DFT results

Calculations on trigonal Np₂TaRh₉ (space group No. 164) with HSE06 (remark: doubtful) yield a ΔE_mix vs. Pm-3m NpRh₃ and Pm-3m TaRh₃ of -3.777 meV/atom.